Hf₃Ni₂Si₃ (Cmcm), r2SCAN structure, axes a < b < c
functional: r2SCAN
⟨v_F⟩: 4.21 ×10⁵ m/s

amorphous Si3N4 with 4.3 NH2 and 4.3 NH per nm², reaction [C6H4N3]* + Mo(CO)6 → [C6H4N3]Mo(CO)5* + CO at a full inhibitor layer of benzotriazole (bound by benzotriazole + NH2* → C6H4N3* + NH3; 3.4 per nm²), less one molecule per cell,, 1.16 nm² cell, gas at 10 Pa
functional: transition-state theory on rev-vdW-DF2//r2SCAN+rVV10
remark: not checked against measurements; an unconfirmed saddle; its edge-sharing tetrahedra may be unusually reactive; one patch of a glass that a learned potential made; the slab has a lower form; with estimated vibrations
activation energy of the reaction from the adsorbed state, from the local Arrhenius slope at 250 °C: 1.38 eV
log10 of the rate constant from the adsorbed state in s⁻¹ at 250 °C: -0.6
log10 of the reverse rate constant in s⁻¹ at 250 °C: 9.5
decadic logarithm of the reaction probability per incident molecule at 250 °C: -12.9

a-SiO₂ (4.1 OH/nm²), reaction O-[C8H11O2Si]* + MoCl5 → O-MoCl4* + [C8H11O2Si]Cl at a full inhibitor layer of trimethoxy(phenyl)silane (bound by SiPh(OMe)3 + H* → SiC8H11O2* + CH4O; 2.1 per nm²), 1.45 nm² cell, gas at 10 Pa
functional: transition-state theory on rev-vdW-DF2//r2SCAN+rVV10
remark: not checked against measurements; an unconfirmed saddle; one patch of a glass that a learned potential made; the slab has a lower form; with estimated vibrations
log10 of the rate constant from the adsorbed state in s⁻¹ at 400 °C: -4.1

the aqueous oxidation of the Si-Si bond of Si(SiH3)3-SiH3 (a cluster model of silicon) by H2O2, 3 further explicit waters, etchant at 1 mol/L, multistep oxidation
functional: ωB97M-V/C-PCM//B3LYP-D4
remark: this method missed its lab check; the change with temperature is unreliable
lg(k/s⁻¹) per bond from Eyring theory at 80 °C and c(etchant) = 1 mol/L: -9.6

CHNH₂* → NH₂* + CH* on Ru(0001)
functional: optB88-vdW//rev-vdW-DF2
remark: not checked against measurements
energy of reaction with all species adsorbed separately: -0.75 eV

zb-AlN:La with La on 4.17% of cation sites, stress-free, one quasi-random Al46La2N48 cell
functional: r2SCAN
remark: not checked against measurements
relative energy (wurtzite phase = 0): 53.8 meV per formula unit

TaN (P6̄m2), free-standing wire, 0.46 nm across and running along [101̄0],, 8 atoms per repeat, as Ta4N4
functional: RPBE on rescaled r2SCAN geometries
remark: not checked against measurements; partly reconstructed from the ideal cut
excess energy with respect to bulk at 0 K: 1.347 eV atom⁻¹
excess energy normalized by the nominal surface area at 0 K: 2.29 J m-2

clean copper (111) surface, HfCl4 adsorbed on a full inhibitor layer of 3-hexyne (bound by hexyne → C6H9* + ½ H2; 2.7 per nm²), 1.48 nm² cell, gas at 10 Pa
functional: transition-state theory on optB88-vdW//r2SCAN+rVV10
remark: not checked against measurements; the inhibitors move aside, over an unknown barrier; with estimated vibrations
log₁₀ of the equilibrium fractional surface coverage of the undissociated molecule at 250 °C, reactions excluded: -4.7